Relaxed structures from a DFT study of an In dangling bond (backed by two P and one O) near the interface of Al2O3 on In-terminated InP(001)

They can include metastable forms and reference structures, such as a clean host or a free molecule. Learned potentials proposed many of the starting structures, and made any amorphous part.

A reaction's end (Al58H3In56O98P48, charge -1), relaxed in r2SCAN:
263
Lattice="11.8136 0 0 0 11.8136 0 0.3338 0.4991 31.6408" pbc="T T T"
In 6.463 5.722 0.003
In 0.516 0.144 0.07
In 8.993 3.055 0.139
O 7.886 10.848 0.104
In 2.764 3.314 0.222
In 11.505 6.303 0.16
In 6.064 0.049 0.419
In 8.928 9.236 0.904
In 2.943 9.096 1.004
P 4.517 4.772 1.54
P 7.409 1.791 1.692
P 10.284 4.658 1.692
P 1.542 1.73 1.823
P 1.352 7.423 1.84
P 7.313 7.5 1.765
P 10.644 10.797 1.85
P 4.55 10.658 2.04
In 5.892 3.293 3.14
In 8.963 0.323 3.2
In 11.82 3.215 3.191
In 3.062 6.087 3.217
In 8.846 6.108 3.256
In 0.043 9.132 3.313
In 2.971 0.349 3.394
In 5.977 9.007 3.372
P 4.536 1.804 4.744
P 10.36 1.795 4.747
P 1.542 4.641 4.687
P 7.37 4.661 4.737
P 10.354 7.609 4.713
P 7.5 10.592 4.683
P 4.414 7.602 4.779
P 1.542 10.582 4.795
In 5.996 0.248 6.178
In 11.832 0.275 6.207
In 3 3.211 6.231
In 8.873 3.225 6.234
In 5.934 6.146 6.24
In 0.076 6.158 6.167
In 8.915 9.109 6.216
In 2.994 9.117 6.279
P 1.512 1.737 7.689
P 7.427 1.721 7.704
P 4.458 4.685 7.718
P 10.379 4.721 7.654
P 1.513 7.622 7.707
P 7.408 7.653 7.687
P 4.503 10.608 7.68
P 10.38 10.591 7.687
In 11.844 3.248 9.148
In 2.995 0.248 9.162
In 8.905 0.241 9.186
In 5.95 3.209 9.183
In 3 6.164 9.208
In 8.915 6.19 9.158
In 5.923 9.111 9.197
In 11.842 9.109 9.179
P 4.457 1.738 10.633
P 10.383 1.763 10.608
P 7.44 4.713 10.627
P 1.51 10.588 10.63
P 7.426 10.565 10.647
P 1.466 4.736 10.657
P 4.473 7.621 10.7
P 10.378 7.635 10.666
In 5.957 0.26 12.096
In 11.852 0.282 12.1
In 2.965 3.242 12.074
In 8.918 3.236 12.101
In 6.022 6.179 12.188
In 11.848 6.208 12.225
In 2.875 9.037 12.151
In 8.911 9.11 12.159
P 7.407 1.795 13.541
P 4.469 10.514 13.465
P 10.336 10.675 13.53
P 1.51 1.784 13.56
P 4.445 4.697 13.552
P 10.395 4.639 13.658
P 7.566 7.567 13.73
P 1.344 7.753 13.778
In 3.019 12.032 14.879
In 8.87 0.312 15.024
In 5.834 3.145 15.033
In 2.942 6.168 14.998
In 6.005 9.169 14.997
In 11.846 3.161 15.177
In 8.929 5.921 15.298
In 11.355 9.154 15.383
P 1.369 10.78 16.323
P 4.648 1.382 16.426
P 4.556 7.595 16.409
P 1.643 4.629 16.545
P 7.355 10.706 16.483
P 10.384 1.628 16.639
P 7.264 4.471 16.648
In 2.877 9.117 17.379
In 9.04 9.05 17.489
In 3.076 2.851 17.637
P 9.978 6.646 17.583
In 6.277 6.451 17.921
In 8.751 2.899 18.125
In 0.34 0.412 18.165
O 1.434 7.891 18.308
H 9.207 5.805 18.427
In 0.549 6.026 18.405
In 6.04 12.061 18.432
O 7.257 8.138 18.476
O 1.502 2.02 18.781
O 7.741 1.306 19.148
O 4.434 3.267 19.152
O 2.635 10.079 19.285
O 8.651 10.173 19.325
H 9.476 3.871 19.354
O 4.288 0.63 19.744
O 3.347 5.939 19.662
Al 1.275 8.893 19.733
Al 7.139 9.255 19.831
O 5.617 10.207 19.786
O 0.695 4.57 19.944
O 6.049 5.806 19.938
Al 4.586 4.782 19.975
O 11.398 9.313 19.987
O 11.525 11.764 20.091
Al 1.108 2.889 20.247
Al 10.089 10.627 20.304
Al 3.938 10.786 20.285
Al 4.359 2.181 20.727
O 11.791 6.969 20.709
Al 7.932 1.379 20.948
O 11.393 2.44 21.014
O 6.224 2.141 21.122
Al 3.073 6.767 21.135
O 2.277 8.295 21.088
O 2.583 2.891 21.232
O 9.505 0.431 21.329
O 7.158 8.205 21.329
Al 0.437 5.485 21.418
Al 6.186 6.693 21.505
Al 10.951 8.331 21.515
O 4.737 3.992 21.575
O 9.56 9.558 21.63
O 8.498 3.027 21.706
Al 11.35 0.762 21.773
O 3.157 10.621 21.97
Al 10.228 3.232 22.128
Al 6.664 3.646 22.112
O 4.528 6.884 22.129
O 7.275 11.925 22.142
O 2.112 5.617 22.154
O 4.245 1.143 22.342
O 10.89 4.868 22.391
O 1.21 0.875 22.545
O 6.896 5.417 22.533
Al 3.055 4.035 22.585
O 9.826 7.377 22.631
Al 2.146 9.228 22.605
Al 8.434 8.561 22.657
O 0.33 9.059 22.682
Al 5.921 1.044 22.801
Al 8.926 11.493 22.998
Al 2.826 12.1 22.991
O 10.819 11.464 23.222
O 10.938 2.304 23.464
O 6.453 2.656 23.568
Al 10.207 6.001 23.63
O 1.582 3.695 23.759
O 2.863 8.082 23.782
Al 0.99 2.015 23.946
O 4.125 4.714 23.869
Al 3.786 6.531 23.949
O 8.501 9.967 23.858
O 7.561 7.692 24.002
Al 11.759 10.224 23.979
O 8.776 1.091 24.154
Al 7.186 5.998 24.227
O 1.777 10.326 24.238
O 8.891 5.179 24.441
O 2.756 1.205 24.538
O 6.098 0.416 24.584
O 11.68 6.338 24.585
Al 7.275 1.722 24.793
Al 1.144 5.075 24.857
O 5.273 6.817 24.857
Al 10.243 1.623 25.091
Al 2.377 8.956 25.243
Al 8.135 8.941 25.277
O 12.029 1.405 25.412
Al 5.001 4.54 25.386
O 6.741 4.752 25.414
O 2.578 5.925 25.379
O 10.969 9.554 25.406
O 6.324 9.552 25.579
O 9.407 7.581 25.746
Al 8.466 4.119 25.894
Al 11.332 7.751 25.858
O 10.158 3.304 25.985
Al 5.378 8.145 26.038
Al 3.662 1.377 26.051
O 4.578 2.949 26.131
Al 6.05 11.229 26.051
O 7.77 2.487 26.244
O 1.005 4.262 26.448
O 1.216 8.299 26.374
O 3.703 8.73 26.366
O 9.698 0.456 26.493
O 4.537 11.797 26.744
O 8.556 9.714 26.887
Al 10.237 10.508 26.874
Al 0.731 0.959 26.993
O 4.474 5.31 27.011
Al 2.591 5.07 27.133
Al 11.379 3.574 27.238
O 11.067 6.527 27.19
Al 9.301 6.638 27.229
O 6.532 7.446 27.243
O 12.045 11.157 27.235
O 2.369 1.427 27.305
O 8.618 5.042 27.435
O 6.909 12.071 27.405
Al 8.393 1.282 27.587
Al 2.573 8.069 27.745
Al 4.791 3.628 27.891
O 11.523 1.98 28.046
O 1.902 6.407 28.103
Al 7.633 8.855 28.245
Al 5.529 6.316 28.264
O 3.048 3.78 28.369
O 10.787 9.421 28.415
Al 5.362 12.145 28.525
O 4.868 2.057 28.623
O 6.136 4.616 28.646
Al 12.061 6.124 28.551
O 4.128 7.528 28.55
O 6.063 9.681 28.619
O 8.821 7.47 28.653
O 8.542 2.674 28.759
O 11.647 4.421 28.817
Al 0.391 10.353 28.769
Al 3.049 1.908 28.935
Al 7.866 4.254 28.905
O 1.981 9.507 28.856
O 9.198 12.123 29.039
O 3.664 11.932 29.334
Al 10.652 1.211 29.418
Al 5.153 8.548 29.567
Al 9.991 8.397 29.671
O 11.454 7.106 29.801
O 8.453 9.539 29.757
O 6.11 7.09 29.924
O 11.787 11.7 29.897
Al 3.003 10.491 29.971
Al 8.027 11.207 29.99
O 6.427 12.02 30.012
O 1.732 2.149 30.146
Al 0.561 3.491 30.17
O 8.121 4.843 30.607
O 10.907 2.478 30.724
O 4.158 9.366 30.716
H 4.289 2.993 30.878
O 1.276 4.742 31.186
O 10.366 8.449 31.423
O 2.104 10.835 31.434

A reaction's end (Al58H3In56O98P48, charge -1), relaxed in r2SCAN:
263
Lattice="11.8136 0 0 0 11.8136 0 0.3338 0.4991 31.6408" pbc="T T T"
In 6.459 5.722 0.002
In 0.515 0.132 0.08
In 8.986 3.049 0.135
O 7.887 10.847 0.114
In 2.765 3.309 0.22
In 11.503 6.298 0.163
In 6.061 0.046 0.425
In 8.928 9.233 0.911
In 2.945 9.084 1.01
P 4.518 4.767 1.532
P 7.41 1.787 1.69
P 10.284 4.648 1.684
P 1.547 1.723 1.819
P 1.355 7.41 1.837
P 7.312 7.495 1.758
P 10.647 10.789 1.852
P 4.551 10.649 2.038
In 5.896 3.292 3.13
In 8.967 0.32 3.192
In 11.823 3.209 3.179
In 3.067 6.078 3.212
In 8.849 6.103 3.242
In 0.05 9.12 3.306
In 2.976 0.344 3.386
In 5.981 9.001 3.365
P 4.545 1.797 4.728
P 10.369 1.788 4.734
P 1.548 4.631 4.673
P 7.379 4.656 4.722
P 10.361 7.595 4.696
P 7.509 10.585 4.668
P 4.421 7.595 4.768
P 1.551 10.572 4.779
In 6.008 0.245 6.158
In 11.845 0.265 6.186
In 3.01 3.203 6.211
In 8.885 3.223 6.213
In 0.078 6.141 6.15
In 5.948 6.143 6.223
In 8.932 9.104 6.194
In 3.007 9.114 6.262
P 10.4 4.694 7.644
P 1.53 1.721 7.664
P 7.442 1.719 7.675
P 4.474 4.673 7.688
P 1.511 7.62 7.67
P 7.434 7.645 7.66
P 4.516 10.609 7.657
P 10.391 10.588 7.665
In 3.018 0.252 9.146
In 11.862 3.207 9.137
In 2.997 6.155 9.149
In 8.935 6.175 9.132
In 8.926 0.254 9.158
In 5.967 3.202 9.157
In 5.965 9.124 9.153
In 11.853 9.105 9.152
P 4.484 1.735 10.617
P 10.406 1.732 10.621
P 1.504 4.702 10.608
P 7.464 4.693 10.595
P 4.493 7.616 10.599
P 10.399 7.624 10.633
P 1.516 10.595 10.599
P 7.439 10.6 10.613
In 2.967 9.068 12.041
In 11.87 0.249 12.128
In 5.998 0.295 12.105
In 2.995 3.233 12.066
In 8.944 3.237 12.098
In 11.861 6.145 12.149
In 5.999 6.166 12.097
In 8.906 9.112 12.088
P 4.467 10.553 13.434
P 4.514 4.664 13.527
P 1.514 1.801 13.553
P 7.472 1.791 13.565
P 10.395 4.676 13.635
P 7.477 7.623 13.578
P 1.511 7.659 13.6
P 10.348 10.592 13.556
In 3.033 0.25 14.875
In 5.994 9.191 14.945
In 3.061 6.154 14.972
In 8.946 0.329 15.078
In 6 3.249 15.095
In 11.706 9.047 15.081
In 11.781 3.136 15.162
In 8.946 6.168 15.163
P 1.377 10.771 16.323
P 4.711 1.419 16.391
P 4.579 7.63 16.431
P 7.296 10.765 16.442
P 1.711 4.583 16.468
P 7.507 4.611 16.634
P 10.346 1.711 16.69
P 10.53 7.476 16.701
In 2.932 9.185 17.421
In 8.823 9.094 17.501
In 3.076 2.765 17.622
In 6.329 6.422 17.881
In 0.246 0.448 18.133
O 1.502 7.923 18.346
In 6.062 0.316 18.452
In 1.238 5.92 18.52
In 9.005 3.19 18.593
O 7.25 8.112 18.553
O 1.482 2.006 18.788
O 7.743 1.293 19.186
O 4.37 3.304 19.156
O 2.594 10.145 19.307
O 8.587 10.186 19.36
O 3.182 5.933 19.699
O 4.274 0.663 19.757
H 8.845 6.661 19.835
Al 1.256 8.93 19.759
O 5.564 10.201 19.805
O 5.914 5.883 19.916
H 9.247 6.041 19.934
Al 7.084 9.271 19.885
O 0.665 4.542 19.983
Al 4.51 4.808 19.986
O 11.37 9.309 19.995
O 11.485 11.763 20.082
Al 1.086 2.853 20.27
Al 10.053 10.618 20.309
Al 3.916 10.822 20.302
Al 4.339 2.206 20.742
O 11.877 7.001 20.783
Al 7.904 1.366 20.958
O 11.369 2.428 21.045
O 6.198 2.167 21.145
O 2.299 8.355 21.103
Al 3.002 6.795 21.215
O 2.557 2.885 21.252
O 9.483 0.421 21.362
Al 0.398 5.478 21.449
O 7.117 8.214 21.369
Al 6.141 6.702 21.508
Al 10.953 8.334 21.534
O 4.69 4.019 21.575
O 9.544 9.548 21.639
O 8.478 3.025 21.74
Al 11.324 0.74 21.777
O 3.15 10.653 21.998
Al 6.661 3.652 22.13
O 4.486 6.864 22.14
Al 10.205 3.224 22.161
O 2.079 5.607 22.199
O 7.245 11.934 22.169
O 4.224 1.181 22.363
O 10.851 4.866 22.406
O 6.868 5.428 22.529
O 1.183 0.874 22.561
Al 3.029 4.026 22.61
Al 2.139 9.263 22.634
O 9.824 7.383 22.652
Al 8.425 8.56 22.674
O 0.323 9.094 22.689
Al 5.897 1.062 22.82
Al 8.903 11.5 23.023
Al 2.811 12.13 23
O 10.799 11.473 23.255
O 10.915 2.317 23.504
O 6.43 2.673 23.594
Al 10.182 6.005 23.652
O 1.561 3.687 23.781
O 2.842 8.078 23.791
O 4.106 4.701 23.893
O 8.487 9.969 23.873
Al 0.955 2.012 23.965
Al 3.761 6.52 23.988
O 7.559 7.69 24.021
Al 11.745 10.233 24.003
O 8.751 1.097 24.179
Al 7.152 6.004 24.237
O 1.763 10.324 24.27
O 8.864 5.178 24.451
O 6.069 0.428 24.602
O 2.733 1.204 24.557
O 11.662 6.331 24.601
Al 7.25 1.728 24.816
O 5.267 6.831 24.85
Al 1.124 5.071 24.873
Al 10.222 1.62 25.114
Al 2.36 8.948 25.26
Al 8.126 8.939 25.291
O 12.01 1.397 25.433
Al 4.992 4.491 25.395
O 6.721 4.749 25.422
O 2.557 5.926 25.392
O 10.954 9.549 25.422
O 6.315 9.553 25.587
O 9.399 7.576 25.761
Al 8.448 4.12 25.906
Al 11.317 7.745 25.874
O 10.14 3.302 26.008
Al 5.368 8.146 26.043
Al 3.647 1.354 26.067
O 4.574 2.916 26.148
Al 6.037 11.226 26.062
O 7.75 2.491 26.267
O 1.201 8.289 26.391
O 3.69 8.717 26.375
O 9.682 0.452 26.51
O 0.994 4.254 26.462
O 4.522 11.776 26.761
O 8.544 9.709 26.902
Al 10.223 10.503 26.89
Al 0.719 0.949 27.01
O 4.461 5.288 27.007
Al 2.58 5.057 27.146
O 11.054 6.514 27.202
Al 9.289 6.631 27.242
O 6.521 7.439 27.244
O 12.031 11.148 27.248
O 2.358 1.412 27.321
Al 11.367 3.565 27.253
O 8.597 5.04 27.447
O 6.896 12.068 27.414
Al 8.378 1.279 27.605
Al 2.561 8.055 27.755
Al 4.78 3.612 27.905
O 11.512 1.972 28.061
O 1.891 6.394 28.115
Al 5.519 6.304 28.262
Al 7.62 8.848 28.257
O 3.039 3.766 28.379
O 10.774 9.412 28.425
Al 5.352 12.128 28.538
O 4.859 2.042 28.639
Al 12.05 6.112 28.562
O 4.117 7.511 28.554
O 6.047 9.673 28.621
O 6.12 4.606 28.654
O 8.808 7.464 28.664
O 8.525 2.667 28.779
O 11.635 4.41 28.831
Al 0.381 10.34 28.779
Al 3.041 1.891 28.949
Al 7.851 4.249 28.915
O 1.97 9.493 28.865
O 9.19 12.117 29.051
O 3.655 11.918 29.348
Al 10.647 1.198 29.432
Al 5.142 8.535 29.568
Al 9.98 8.389 29.681
O 11.443 7.099 29.807
O 8.44 9.531 29.769
O 6.106 7.083 29.92
O 11.781 11.687 29.908
Al 2.993 10.475 29.98
Al 8.023 11.2 30.003
O 6.42 12.005 30.021
O 1.723 2.135 30.155
Al 0.555 3.48 30.18
O 8.113 4.842 30.611
O 10.902 2.466 30.734
O 4.148 9.35 30.72
H 4.285 2.982 30.876
O 1.276 4.733 31.188
O 10.365 8.447 31.429
O 2.096 10.819 31.443

A reaction's end (Al58H3In56O98P48, charge -1), relaxed in r2SCAN:
263
Lattice="11.8136 0 0 0 11.8136 0 0.3338 0.4991 31.6408" pbc="T T T"
In 6.45 5.72 0.004
In 0.507 0.134 0.082
In 8.977 3.047 0.138
O 7.881 10.846 0.114
In 2.757 3.304 0.22
In 11.496 6.292 0.163
In 6.052 0.038 0.427
In 8.915 9.226 0.911
In 2.935 9.08 1.007
P 4.511 4.756 1.532
P 7.403 1.776 1.69
P 10.278 4.64 1.686
P 1.542 1.717 1.822
P 1.35 7.401 1.833
P 7.305 7.485 1.764
P 10.64 10.777 1.85
P 4.546 10.636 2.04
In 5.884 3.274 3.129
In 8.957 0.303 3.193
In 11.812 3.195 3.185
In 3.054 6.063 3.212
In 8.839 6.085 3.248
In 0.04 9.104 3.304
In 2.968 0.328 3.389
In 5.971 8.985 3.372
P 4.54 1.777 4.732
P 10.358 1.767 4.736
P 1.539 4.614 4.678
P 7.368 4.629 4.721
P 10.357 7.574 4.697
P 7.503 10.564 4.673
P 4.413 7.571 4.77
P 1.546 10.549 4.778
In 6 0.22 6.166
In 11.835 0.239 6.184
In 3.001 3.181 6.215
In 8.865 3.189 6.218
In 0.065 6.118 6.159
In 5.933 6.109 6.223
In 8.925 9.076 6.196
In 2.996 9.088 6.265
P 10.376 4.666 7.642
P 1.52 1.693 7.66
P 7.435 1.682 7.694
P 4.464 4.645 7.7
P 1.507 7.591 7.679
P 7.428 7.604 7.652
P 4.51 10.575 7.661
P 10.388 10.556 7.666
In 3.009 0.224 9.142
In 11.841 3.178 9.124
In 8.907 6.13 9.142
In 5.962 9.075 9.145
In 8.921 0.202 9.172
In 5.952 3.166 9.172
In 2.987 6.124 9.168
In 11.848 9.075 9.157
P 4.466 1.693 10.623
P 10.406 1.693 10.62
P 1.473 4.665 10.601
P 7.441 4.659 10.619
P 4.499 7.582 10.613
P 10.39 7.58 10.627
P 7.444 10.522 10.617
P 1.516 10.562 10.606
In 2.98 9.045 12.046
In 6.006 0.249 12.088
In 11.875 0.223 12.131
In 2.98 3.212 12.063
In 8.904 3.154 12.099
In 5.936 6.086 12.145
In 11.85 6.113 12.148
In 8.901 9.033 12.101
P 4.483 10.517 13.452
P 1.527 1.751 13.573
P 7.399 1.765 13.557
P 4.476 4.574 13.561
P 10.385 4.613 13.625
P 7.487 7.532 13.624
P 1.515 7.632 13.595
P 10.355 10.535 13.552
In 3.127 0.276 14.913
In 8.864 0.258 14.958
In 2.993 6.051 14.964
In 6.007 9.141 14.951
In 11.821 9.104 15.076
In 11.846 3.155 15.155
In 9.035 6.137 15.166
In 6.26 3.496 15.276
P 4.728 1.536 16.391
P 4.595 7.529 16.393
P 7.279 10.749 16.438
P 1.489 10.751 16.352
P 10.423 1.521 16.57
P 1.571 4.666 16.569
P 10.583 7.572 16.696
P 8.121 5.012 17.281
In 2.994 9.096 17.444
In 8.828 9.144 17.544
In 3.072 2.889 17.624
In 6.277 6.531 17.995
In 0.369 0.393 18.162
In 8.985 2.756 18.232
H 9.002 5.702 18.206
In 5.96 0.37 18.402
In 0.488 6.157 18.408
O 1.515 7.939 18.374
O 7.26 8.204 18.612
O 1.489 2.033 18.765
O 7.717 1.334 19.166
O 4.415 3.32 19.162
O 2.656 10.144 19.308
O 8.615 10.273 19.368
H 9.875 3.59 19.452
O 3.322 5.985 19.679
Al 1.298 8.992 19.745
O 4.246 0.695 19.769
O 5.596 10.284 19.83
O 0.659 4.601 19.893
Al 7.115 9.358 19.938
Al 4.557 4.828 19.997
O 6.007 5.865 19.989
O 11.409 9.358 20.004
O 11.51 11.808 20.094
Al 1.09 2.923 20.22
Al 10.082 10.668 20.326
Al 3.935 10.857 20.329
O 11.692 6.957 20.633
Al 4.329 2.236 20.744
Al 7.905 1.405 20.966
O 6.201 2.172 21.142
O 11.413 2.469 21.052
O 2.228 8.327 21.112
O 2.553 2.931 21.227
Al 3.03 6.799 21.154
O 9.493 0.466 21.349
Al 0.387 5.495 21.38
O 7.11 8.265 21.398
Al 10.932 8.344 21.503
O 4.708 4.021 21.591
Al 6.145 6.741 21.552
O 9.538 9.561 21.618
O 8.478 3.056 21.717
Al 11.347 0.793 21.794
O 3.14 10.645 22.001
Al 10.213 3.25 22.137
Al 6.643 3.68 22.129
O 2.05 5.638 22.14
O 4.479 6.91 22.159
O 7.257 11.949 22.157
O 4.222 1.179 22.359
O 10.865 4.888 22.392
O 1.199 0.893 22.569
Al 3.014 4.069 22.59
O 6.864 5.451 22.559
O 9.816 7.394 22.638
Al 2.118 9.253 22.634
Al 8.429 8.58 22.683
O 0.299 9.06 22.693
Al 5.899 1.075 22.813
Al 8.91 11.525 23.018
Al 2.813 12.128 23.012
O 10.803 11.477 23.227
O 10.916 2.319 23.479
O 6.434 2.685 23.586
Al 10.189 6.017 23.641
O 1.564 3.715 23.774
O 2.834 8.1 23.803
O 4.093 4.738 23.882
O 8.5 9.99 23.871
Al 0.972 2.036 23.963
Al 3.769 6.558 23.98
O 7.563 7.712 24.03
Al 11.727 10.228 23.989
O 8.756 1.116 24.171
Al 7.162 6.025 24.255
O 1.741 10.335 24.254
O 8.873 5.198 24.455
O 6.078 0.438 24.593
O 2.738 1.215 24.562
O 11.66 6.353 24.598
Al 7.253 1.744 24.809
Al 1.125 5.096 24.871
O 5.268 6.85 24.862
Al 10.226 1.643 25.109
Al 2.352 8.974 25.265
Al 8.129 8.96 25.296
O 12.013 1.423 25.427
Al 4.985 4.526 25.386
O 6.72 4.764 25.427
O 2.557 5.95 25.395
O 10.948 9.565 25.421
O 6.317 9.571 25.588
O 9.397 7.595 25.768
Al 8.45 4.134 25.905
Al 11.314 7.76 25.876
O 10.144 3.32 25.998
Al 3.649 1.377 26.069
O 4.57 2.943 26.137
Al 5.366 8.169 26.054
Al 6.038 11.245 26.058
O 7.755 2.504 26.26
O 1.196 8.31 26.395
O 3.687 8.746 26.376
O 9.684 0.469 26.502
O 0.995 4.272 26.458
O 4.524 11.796 26.755
O 8.545 9.729 26.905
Al 10.225 10.521 26.89
Al 0.72 0.966 27.004
O 4.461 5.309 27.006
Al 2.581 5.077 27.143
Al 11.369 3.582 27.249
O 11.055 6.525 27.201
Al 9.291 6.643 27.244
O 6.525 7.456 27.247
O 12.031 11.165 27.244
O 2.357 1.429 27.321
O 8.6 5.051 27.447
O 6.897 12.084 27.41
Al 8.381 1.292 27.6
Al 2.561 8.073 27.755
Al 4.78 3.631 27.896
O 11.51 1.986 28.055
O 1.893 6.412 28.116
Al 5.521 6.319 28.262
Al 7.625 8.861 28.258
O 3.04 3.784 28.376
O 10.778 9.424 28.424
O 4.121 7.53 28.547
Al 5.354 12.147 28.536
O 4.859 2.059 28.626
O 6.121 4.62 28.649
Al 12.052 6.125 28.56
O 6.052 9.685 28.623
O 8.811 7.475 28.666
O 8.525 2.678 28.773
O 11.637 4.423 28.829
Al 0.384 10.354 28.775
Al 3.042 1.911 28.95
Al 7.851 4.258 28.914
O 1.974 9.511 28.862
O 9.192 12.127 29.046
O 3.659 11.936 29.348
Al 10.648 1.21 29.427
Al 5.145 8.547 29.569
Al 9.984 8.399 29.681
O 11.448 7.112 29.806
O 8.446 9.544 29.768
O 6.102 7.091 29.923
O 11.781 11.699 29.904
Al 2.997 10.492 29.98
Al 8.025 11.212 30.002
O 6.423 12.021 30.018
O 1.719 2.147 30.152
Al 0.55 3.489 30.179
O 8.108 4.844 30.613
O 10.897 2.475 30.73
O 4.149 9.363 30.718
H 4.272 2.973 30.872
O 1.27 4.739 31.191
O 10.355 8.441 31.432
O 2.096 10.827 31.442
